Simulation summary

* Cl at a Co site of the [001] Σ5 (310) symmetric tilt grain boundary in C1 (CaF2-type) CoSi2, solute on the Co site 0.2 Å away from the interface plane, boundary area of 0.89 nm² per solute atom: DFT-r2SCAN (remark: not checked against measurements) ΔE_seg from a substitutional site in bulk CoSi2 (negative = attractive) -0.24 eV
* bare Ni(111), reaction NH3 → NH2* + H* (dissociative adsorption), 0.83 nm² cell: transition-state theory on RPBE//r2SCAN+rVV10 (remark: r2SCAN+rVV10 missed its lab check on barriers) decadic logarithm of the rate per available site in 1/s, from the gas phase over the barrier, at 1 Torr and 200 °C -7.6, decadic logarithm of the rate per available site in 1/s, from the gas phase over the barrier, at 1 Torr and 300 °C -5.8, decadic logarithm of the rate per available site in 1/s, from the gas phase over the barrier, at 1 Torr and 400 °C -4.5, lg(k/s⁻¹), adsorbed state → TS, at 100 °C -5.2, lg(k/s⁻¹), adsorbed state → TS, at 200 °C -1.5, lg(k/s⁻¹), adsorbed state → TS, at 300 °C 0.9
* o-hafnium(IV) oxide (Pca21, #29), Sr_Hf–Sr_Hf, charge 0, spin 1, about C1 symmetry, nucleus: O with 1 O at 2.07 Å and 4 Hf at 2.16 to 2.27 Å, 2.07 Å from the atom with the most spin: DFT-HSE06 (remark: the electron may be partly the host's own) isotropic hyperfine parameter a for ¹⁷O -39.6 MHz, electron–nuclear dipolar coupling constant T for ¹⁷O (A∥ = A_iso + 2T) -28.0 MHz, ¹⁷O CQ -5.43 MHz, asymmetry of the EFG tensor 0.38, Voronoi atomic spin population ρ 0.339 electrons, net s-electron spin within the atom's projector augmented-wave sphere 0.012 electrons
* amorphous indium gallium oxide with an atomic In:Ga ratio of 1:5, O atom (bonded to 3 Ga at 1.85 to 2.04 Å), defect-free, melt-quenched sample 5: r2SCAN with semicore states (remark: such values missed their lab check; a learned potential made the glass) NQCC C_Q for ¹⁷O 5.69 MHz
* Si dangling bond (backed by three O) near the interface of SiO2 on Si(001) under 1.5% biaxial compression, 3.6 Å into the amorphous SiO2 from interface 2, total charge 0, reaction: Si• + H2 → Si-H + H: RPBE (remark: one path at one site in one model; the same calculation in HSE06 missed its lab check) EIS relative to neutral DB + H2(g) 0.12 eV, transition-state energy, ETS, with the bare neutral dangling bond and H2 in the gas phase as the energy zero 0.66 eV, final-state energy relative to the isolated neutral dangling bond and gas-phase H2 0.66 eV, reaction energy referenced to isolated reactants, with the products fully separated 0.52 eV
* amorphous indium gallium zinc oxide with an atomic ratio of In:Ga:Zn = 1:2:1, metal with a share of the trapped electrons at an O vacancy holding one H (charge -1; with two electrons trapped on metals): HSE06 ΔSCF on r2SCAN geometries (remark: not checked against measurements; a learned potential made the glass; without the cell's charged background, about 0.2 eV higher per unit of positive charge; some sites may ionize in a larger cell; most sites are probably less stable than at charge +1) avg. ΔBE(Zn 2p) (7 Zn sites, vs. mean Zn BE of the defect-free film) -0.27 eV, lowest shift in Zn 2p core-electron binding energy (ΔCEBE) among 7 zinc sites, measured from the zinc mean in the defect-free film -0.61 eV, highest zinc 2p binding-energy shift among the 7 sites occupied by zinc, with that element's mean in the defect-free film taken as zero 0.05 eV
* NiAl (Pm-3m), randomly placed Rh atoms on Ni sites, 2.8 per 100 lattice sites, or 6% of the Ni sites: DFT-PBEsol density ρ 6.19 g/cc, volumetric strain with respect to the ideal crystal with an equal number of sites (error bar of at least 0.5 percentage points) 1.3 %
* beta-carborundum, Re_Si, defect charge +1, spin moment 2 μB, concentration 1·10²⁰ cm⁻³, neglecting scattering by free electrons and holes: PBEsol (partly with r2SCAN force constants) + T-matrix and Boltzmann transport (remark: the same calculation in r2SCAN missed its lab check on dopants that give free carriers; the defect's scattering is probably a little low; leaves out scattering by the defect's spin or reorientation) lattice thermal conductivity (LTC) at T = 200 K 190 W/m-K, lattice thermal conductivity (LTC) at T = 400 K 133 W/m-K, lattice thermal conductivity (LTC) at T = 600 K 101 W/m-K
* gaseous W(CO)5(py), name: pentacarbonyl(pyridine)tungsten: binary-encounter-Bethe (BEB) theory on Hartree-Fock orbitals with an ωB97M-V threshold (remark: not checked against measurements; its ionization threshold is unsure) kiz (Maxwellian, Te = 2 eV) 1.7e-15 m³/s, kiz (Maxwellian, Te = 3 eV) 9e-15 m³/s, kiz (Maxwellian, Te = 5 eV) 4.3e-14 m³/s, kiz (Maxwellian, Te = 10 eV) 2e-13 m³/s
* hydroxylated monoclinic ZrO2(-111) surface with a bridging OH density of 4.5 nm⁻², reaction O-Zr(C5H5)(NMe2)2* + OH → O-Zr(C5H5)(NMe2)(OH)* + NMe2 (ligand's substitution by a radical; following O-H* + ZrCp(NMe2)3 → O-Zr(C5H5)(NMe2)2* + HNMe2; the grafted Zr is bonded to two O of the surface), 1.33 nm² surface cell: r2SCAN+rVV10 zero-point energy correction to the reaction energy from the separated reactants to the separated products -0.02 eV
* amorphous In-Ga-Zn oxide (In:Ga:Zn = 5:1:6), O atom (bonded to 2 In and 2 Zn; 3.43 Å from the defect) at an O vacancy holding two H (charge +2; as one H on metal and a hydroxyl; the missing O was bonded to 1 In and 2 Zn; nearest metals Zn at 1.9 Å, Zn at 2.0 Å, In at 2.2 Å, Zn at 2.7 Å and Zn at 3.1 Å): DFT-r2SCAN (remark: not checked against measurements; a learned potential made the glass; without the cell's charged background, about 0.2 eV higher per unit of positive charge; with the core hole its sign may differ) initial-state oxygen 1s core-electron binding energy minus its mean value in the film without defects -0.27 eV, O 1s binding energy shift without final-state effects, relative to the same atom in the absence of the defect -0.31 eV
* low-cristobalite SiO2(101) carrying 4.9 single (Q³) SiOH groups per 100 Å², reaction In-O-H* + InMe3 → In-O-InMe2* + CH4 (next cycle's ligand exchange; following O-H* + InMe3 → O-InMe2* + CH4 and then O-InMe2* + H2O → O-InMe(OH)* + CH4 and then O-InMe(OH)* + H2O → O-In(OH)2* + CH4; the grafted In is bonded to one O and one OH of the surface), 1.63 nm² supercell: r2SCAN+rVV10 (remark: this method missed its lab check on barriers; the reference surface relaxed to a lower form; the starting fragment isn't quite the equation's) intrinsic activation energy (adsorbed state to transition state) 0.70 eV, relative energy of the TS (separated reactants = 0) -0.14 eV, overall activation energy (maximum energy increase from any state to any later state, including desorption) 0.70 eV
* 3C-SiC crystal (F-43m) with 3.0×10²¹ cadmium atoms per cubic centimeter incorporated on 6.25% of its silicon sites, periodic charge-neutral doping, pristine r2SCAN lattice constants, SOC not included: DFT-r2SCAN (remark: not checked against measurements; its carriers are neither clearly free nor bound) CBM shift upon doping, with host-core alignment 0.364 eV, Bloch character retained by the conduction band edge 85 %, percentage contribution of cadmium to the conduction band minimum (CBM) 7.6 %, Ec(minority spin) − Ec(majority spin) 0.053 eV
* amorphous InGaZnO4 of low density (5.53 g/cm³), O atom (bonded to 1 In, 1 Ga and 2 Zn; 3.07 Å from the defect) at an O vacancy with one H 2.2 Å away (charge -1; as H on metal; the missing O was bonded to 2 In and 1 Ga; the metals nearest to the vacant site are In at 1.4 Å, In at 1.9 Å, Ga at 2.9 Å, Zn at 3.0 Å and Ga at 3.1 Å): DFT-r2SCAN (remark: such values missed their lab check; a learned potential made the glass; it may ionize in a larger cell; metals trap two of the electrons, and in HSE06 such forms are almost never as stable as charge +1) NQCC C_Q for ¹⁷O -2.81 MHz, asymmetry ηQ of the quadrupole coupling tensor 0.62
* gas-phase dissociation MnEt(CO)5⁻ → Mn(CO)5⁻ + C2H5: ωB97M-V//ωB97X-D3(BJ) (remark: not checked against measurements; far from the other functionals; the double hybrid and the other functionals disagree) dissociation energy at 0 K -0.03 eV
* the aqueous cleavage of the Si-C bond of Si(OH)3-CH3 (a cluster model of a low-k organosilicate) by HF, 2 further explicit waters, etchant at 1 mol/L, an alternative to the lowest path found, associative path: DLPNO-CCSD(T)/CBS//B3LYP-D4 plus ωB97M-V/SMD solvation (remark: this method missed its lab check) Gibbs energy of activation at 25 °C taken as the largest increase from the reactants or any preceding minimum 186.1 kJ/mol